DFT results

tetragonal ordered Sn<sub>0.0625</sub>Ge<sub>0.9375</sub> (P-42m), In<sub>Ge</sub> defect (site 1 of 6), 3.33% In substitution by PBEsol → DOS near E<sub>F</sub> (about ±0.4 eV) 0.115 states/eV per atom
rhombohedral GaIn<sub>3</sub>AsSb<sub>3</sub> (R3m), (11-20) facet, 11.2 Å thick by PBEsol → surface formation energy 0.5 J/m2
orthorhombic NaO (disodium peroxide) (Cmce), neutral V<sub>Na</sub> defect, 32-atom host supercell, O-rich regime by SevenNet-l3i5 (machine-learned potential) → formation enthalpy -0.1 eV
orthorhombic ScTeSe (Cmcm) by HSE06 → theoretical energy band gap 0.0 eV
paramontroseite vanadium(IV) oxide (Pnma), Sn<sub>V</sub> defect, sublattice concentration 1/8 by PBEsol → DOS near E<sub>F</sub> (about ±0.4 eV) 0.512 states/eV per atom, electron spin polarization in an energy window around E<sub>F</sub> 90.52 %, total spin moment m<sub>s</sub> of the cell 7 μB, maximum spin magnetic moment on a single atom 0.928 μB
KIrS2 (R-3m), neutral K vacancy, 28-atom cell by HSE06 → theoretical largest energy gap near the Fermi level 2.279 eV
NaFeO6I (P312), (11-20) surface, 5.0 Å film by HSE06 → magnetic moment 0.4 μB/atom
rhombohedral Al<sub>6</sub>BAs<sub>7</sub> (R3m) by r2SCANh → theoretical largest energy gap near the Fermi level 1.097 eV, theoretical energy gap between occupied and unoccupied states 1.097 eV
SrS3, (100) film, about 13 Å thick, with Te for the outermost S by PBEsol → E<sub>vac</sub> − E<sub>CBM</sub> 4.0 eV
V2CoNi2Si4 (P3m1) by BLYP (remark: doubtful: it includes the strain energy of another functional's geometry) → ΔH<sub>f</sub> -0.1 eV atom⁻¹
monoclinic Ge<sub>5</sub>Si (C2/m), (110) facet, 7.6 Å thick hydrogen-passivated film by r2SCAN → ionization potential (IP) 5.0 eV
rhombohedral NbAlC<sub>2</sub> (R-3m), (10-10) facet, 9.0 Å thick by PBEsol → DOS near E<sub>F</sub> (about ±0.2 eV) 0.348 states/eV per atom
monoclinic Rb<sub>2</sub>TeBr<sub>2</sub>Cl<sub>2</sub>I<sub>2</sub> (C2/m) by r2SCAN → ⟨d<sub>NN</sub>⟩ for Br 2.724 Å, ⟨d<sub>NN</sub>⟩ for Cl 2.556 Å
Sb2Se3 (P21/m) by PET-OMat-S (machine-learned potential) → ΔH<sub>f</sub> -0.2 eV atom⁻¹ [lab value: Sb2Se3 (orthorhombic, Pnma): formation enthalpy -127.6 kJ/mol (298 K)]
wolframite-type scandium orthoniobate (P2/c), Ce<sub>Sc</sub> defect, sublattice concentration 1/4 by PBEsol → total spin moment m<sub>s</sub> of the cell 1 μB, maximum spin magnetic moment on a single atom 0.688 μB
MgRh4ZnGa2 (P4/mmm), Hg substituting for Zn, 1 in 4 by HISS → DOS near E<sub>F</sub> (about ±0.4 eV) 0.222 states/eV per atom